triclinic Fe3As2O8 (space group P-1), -1% biaxial strain in the (001) plane
functional: PBEsol+DMFT
max. long-lived d moment (PM state): 3.868 μB
highest instantaneous on-site magnetic moment of the d electrons: 3.886 μB

tetragonal Ti2Fe3Al (space group P4/mmm)
functional: PBEsol+DMFT
max. long-lived d moment (PM state): 0.274 μB
highest instantaneous on-site magnetic moment of the d electrons: 1.672 μB
quasiparticle mass enhancement factor m*/m_b: 1.369

tetragonal MnSn2 (manganese distannide) (space group I4/mmm)
functional: PBEsol+DMFT
remark: not the ground state
max. long-lived d moment (PM state): 3.243 μB
highest instantaneous on-site magnetic moment of the d electrons: 3.435 μB

alpha-Sr2VO4 (space group I4/mmm), -1.5% biaxial strain in the (100) plane, other dimensions held
functional: PBEsol+DMFT
max. long-lived d moment (PM state): 0.673 μB
highest instantaneous on-site magnetic moment of the d electrons: 1.575 μB
quasiparticle mass enhancement factor m*/m_b: 2.103